First-principles data

[r2SCAN] MgPd2Si2 (Fmmm): interband part of Im ε(ω) at a photon energy of 3 eV = 7.4, interband part of Im ε(ω) at a photon energy of 5 eV = 6.2
[r²SCAN+rVV10] CuAsS (R-3m): interband part of Im ε(ω) at a photon energy of 0.5 eV = 46, interband part of Im ε(ω) at a photon energy of 0.75 eV = 26, interband part of Im ε(ω) at a photon energy of 1 eV = 13, interband part of Im ε(ω) at a photon energy of 1.25 eV = 7.0, interband part of Im ε(ω) at a photon energy of 1.5 eV = 4.3, interband part of Im ε(ω) at a photon energy of 2 eV = 2.9
[r2SCAN] Sr2Pt4AgSi3 (No. 115): interband part of Im ε(ω) at a photon energy of 0.5 eV = 81, interband part of Im ε(ω) at a photon energy of 0.75 eV = 44, interband part of Im ε(ω) at a photon energy of 1 eV = 32, interband part of Im ε(ω) at a photon energy of 1.25 eV = 19, interband part of Im ε(ω) at a photon energy of 1.5 eV = 18, interband part of Im ε(ω) at a photon energy of 2 eV = 11
[r2SCAN] YMg3Ni8 (No. 160): interband part of Im ε(ω) at a photon energy of 3 eV = 9.1, interband part of Im ε(ω) at a photon energy of 5 eV = 6.7
[r2SCAN] CaCo2CP (No. 63): interband part of Im ε(ω) at a photon energy of 0.5 eV = 13, interband part of Im ε(ω) at a photon energy of 0.75 eV = 16, interband part of Im ε(ω) at a photon energy of 1 eV = 21, interband part of Im ε(ω) at a photon energy of 1.25 eV = 26, interband part of Im ε(ω) at a photon energy of 1.5 eV = 23, interband part of Im ε(ω) at a photon energy of 2 eV = 20
[r2SCAN] Ca5Ga5Sn (P-6m2): interband part of Im ε(ω) at a photon energy of 0.5 eV = 21, interband part of Im ε(ω) at a photon energy of 0.75 eV = 31, interband part of Im ε(ω) at a photon energy of 1 eV = 23, interband part of Im ε(ω) at a photon energy of 1.25 eV = 33, interband part of Im ε(ω) at a photon energy of 1.5 eV = 32, interband part of Im ε(ω) at a photon energy of 2 eV = 23
[r2SCAN] Sc5ZrNi6 (No. 65): interband part of Im ε(ω) at a photon energy of 3 eV = 12, interband part of Im ε(ω) at a photon energy of 5 eV = 11
[r2SCAN] CaMg14Hf (P-6m2): interband part of Im ε(ω) at a photon energy of 3 eV = 5.6, interband part of Im ε(ω) at a photon energy of 5 eV = 1.9